DFT results

r²SCAN+rVV10 run on Cs2PtP2 (Cmcm) finished: net magnetization = 0.00 μB/atom
r2SCAN run on ZrAu2Cd (Fm-3m) finished: cell volume per atom = 19.0 Å^3/atom
r2SCAN run on AgAuBe2 (P21) finished: calculated density = 10.40 g/cc, density of states at the Fermi level = 0.225 per eV per atom
r2SCAN run on Sr(PF6)Cl (P4/nmm) finished: net magnetization = 0.00 μB/atom